Crystal, Space group, System, Method, Nuclear quadrupole coupling constant CQ of ⁷³Ge [MHz], Atomic spin population (Voronoi partitioning) [electrons]
rutile GeO2, "P42/mnm, tetragonal", "germanium-site technetium, charge 0, spin 3/2, about D2h symmetry, nucleus: Ge with 6 O at 1.86 to 1.91 Å, 3.46 Å from the atom with the most spin, mean of 4 alike", PBEsol on HSE06 geometries, 18.6, 0.004